Computed values

DFT-r2SCAN gives the Mn-Al compound MnAl₄ [Im3̄m] (with the lattice vectors of MnGa₄) a density of states within about 0.4 eV of the Fermi level of 0.308 states/eV per atom, a highest zone-centre vibration of the computed cell of 447.4 cm⁻¹ and a largest spin moment on one atom of 1.771 μB.